Calculated properties

* Ru3RhPt2 [P3m1], (11-20) surface, 6.8 Å film: HSE06 hybrid DFT (remark: doubtful: it includes the strain energy of another functional's geometry) specific surface energy 2.89 J m-2
* Sr3Ag8In3 intermetallic [C2/m]: r2SCAN meta-GGA unit-cell parameter a 10.93 angstrom, unit cell dimension b 14.22 angstrom, cell parameter along the c axis 4.793 angstrom